Within HSE06, Hf2TiSiO8 (space group Cmm2, No. 35) (biaxially strained by -2% in the (001) plane) is found to have a calculated energy band gap of 3.8 eV.